Calculated properties

free-standing (111) slab of polar orthorhombic (Pca21) HfO2 with 6 cation layers, polar axis c, with 1 × (OH⁻ added on the positive face and H⁺ added on the negative face), doped with 1 Al for Hf and 1 interstitial H per 45 Å² cell, dopants in the outermost cation layer at the polarization's negative face | LDA on r2SCAN+rVV10 geometries (remark: not checked against measurements; includes a lasting rearrangement of the host) | reaction energy for Al doping that consumes corundum and H2O and yields monoclinic HfO2: -0.564 eV per Al